Calculated properties

DFT (PBE) run on BiSb3S3Te3, point defect Cl_Te (site 1 of 3) in a sheet, 1/6 substitution (remark: doubtful) finished: vacuum work function = 4.10 eV
SevenNet-0+D3(BJ) (machine-learned potential) run on CdAl2SnO6 (space group P-3m1), neutral point defect Li_i, vs. pure elements, 30 atoms/cell finished: defect formation energy = -2.42 eV
SevenNet-0 (machine-learned potential) run on Y4O4Br3Cl (space group I4mm) finished: atomic volume = 23.0 Å3/atom
PBE+D4 run on ordered CdS0.5Se0.5 (space group R3m) finished: calculated band gap = 0.74 eV
DFT (PBE) run on MoCoNiSi6 (space group I4mm) finished: DOS near EF (about ±0.2 eV) = 0.338 states/eV per atom
DFT (PBE) run on tetragonal GeO2(101) surface, 9.7-Å-thick slab finished: EA = 5.32 eV
optB88-vdW run on FePI (space group Pmn21), neutral Fe vacancy, 24-atom cell (remark: doubtful: the moment doesn't fit the electron count, so bands are partly filled on this k-mesh) finished: net spin magnetization integrated over the cell = 1.727 μ_B, maximum local spin moment = 0.304 μ_B
revPBE run on Au2CdHfSn2(11-20) surface (space group R3m), 6.9-Å-thick slab (remark: doubtful: it includes the strain energy of another functional's geometry) finished: surface formation energy = 0.92 J m⁻²
DFT (PBE) run on ZrHf2Nb2N5 (space group Imm2) finished: cell parameter a = 3.189 Å, unit cell dimension b = 4.509 Å, length of lattice vector c = 15.93 Å, calculated density = 10.21 g/cm3, avg. NN distance rNN = 2.233 Å, average distance from Nb to its 6 nearest neighbors = 2.250 Å
AM05 run on ordered Sn0.125Ge0.625Si0.25 (space group P3m1), point defect Bi_Sn, 1/4 substitution (remark: doubtful: it includes the strain energy of another functional's geometry) finished: ΔE_sub = 0.98 eV
DFT (PBEsol) run on corundum-type In2O3 (space group R-3c), Ce substituting for In, 12.5% Ce finished: cell parameter a = 5.582 Å, length of lattice vector c = 14.68 Å, mean dopant–neighbour distance over the 6 closest atoms = 2.316 Å, volumetric strain based on volume per atom = 3.858 %
DFT-LDA run on Li2GaPTe (space group P4/mmm) finished: DOS near EF (about ±0.2 eV) = 0.258 states/eV per atom
DFT (PBE) run on ordered Sn0.4Si0.1Ge0.5 (space group Imm2) finished: DOS near EF (about ±0.4 eV) = 0.120 states/eV per atom
PW91 run on InGa6As2Sb5 (space group R3m) (remark: doubtful) finished: calculated energy gap between occupied and unoccupied states = 0.033 eV
DFT-LDA run on WSeTe (space group P63mc), Sb substituting for Se, 1 in 8 (remark: doubtful: it includes the strain energy of another functional's geometry) finished: ΔE_sub = 1.97 eV
LDA (VWN) run on TiSi (space group Cmmm), (100) surface, 7.3 Å film (remark: doubtful: it includes the strain energy of another functional's geometry) finished: surface formation energy = 2.01 J m⁻²
DFT (PBE) run on ordered Sc0.6Al0.4N(100) surface (space group C2/m), 8.8-Å-thick slab finished: VBM depth below vacuum = 4.78 eV
DFT (PBEsol) run on Cs2SnBr2I4 (space group Imm2) (remark: without LO-TO splitting) finished: maximum zone-center phonon frequency (no LO-TO splitting) = 186 cm⁻¹
DFT (PBE) run on CaSeO3(110) surface (space group Pnma), 5.2-Å-thick slab finished: avg. NN distance rNN = 1.824 Å, slab thickness d between the centres of the outermost atoms = 4.615 Å, shortest interatomic distance = 1.696 Å
r2SCAN meta-GGA run on Hf3Si3N8 (space group R3), neutral point defect V_N (next to 2 Si), vs. pure elements, 28 atoms/cell (remark: doubtful: it includes the strain energy of another functional's geometry) finished: defect formation energy = 4.09 eV
rev-vdW-DF2 run on TaSnSe4 (space group P-3m1), point defect Nb_Ta, 1/4 substitution finished: DOS near EF (about ±0.4 eV) = 0.360 states/eV per atom
PBE+D3(BJ) run on CsBiF6(11-20) surface (space group R-3), 8.2-Å-thick slab finished: EA = 6.78 eV
DFT (PBE) run on AlBNP(11-20) surface (space group P3m1), 4.8-Å-thick slab finished: VBM depth below vacuum = 5.41 eV
DFT (PBE) run on Cd2Zn4S3TeSe2 (space group Cm) finished: atomic volume = 24.6 Å3/atom
DFT (PBE) run on tetragonal LiBO2(110) surface, 6.0-Å-thick slab finished: surface formation energy = 0.70 J m⁻²
DFT (PBEsol) run on Ba3SrSn4O12 (space group Im-3m) (remark: doubtful) finished: hole conductivity effective mass (directional harmonic mean) = 0.966 mₑ
rev-vdW-DF2 run on Hf2ZrS2Se4 (space group Cm), nanosheet, 1 monolayer finished: EA = 5.31 eV
PET-OMAD-S (machine-learned potential) run on YCoO3 (space group R-3c) finished: atomic volume = 9.9 Å3/atom
PBE+D3 run on ordered SnS1.75Se0.25 (space group R3m), neutral point defect F_i, vs. pure elements, 24 atoms/cell (remark: doubtful: it includes the strain energy of another functional's geometry) finished: defect formation energy = -1.31 eV
DFT-LDA run on AlTaO4(110) surface (space group I41md), 6.9-Å-thick slab finished: EA = 4.97 eV
rev-vdW-DF2 run on ordered MoS1.5Se0.5 (space group C2/m), nanosheet, 2L finished: VBM depth below vacuum = 5.85 eV
PET-OMat-S (machine-learned potential) run on ordered W0.5Mo0.5Se2 (space group P-6m2), point defect Fe_Mo, 1/4 substitution (remark: doubtful: it includes the strain energy of another functional's geometry) finished: ΔE_sub = 1.99 eV